First-principles data

hollandite-type manganese dioxide
functional: derived from the RPA on the spins' coupling (on r2SCAN+U's orbitals)
magnitude of the RPA energy difference between FM and the most stable non-FM spin configuration: 46 meV per magnetic atom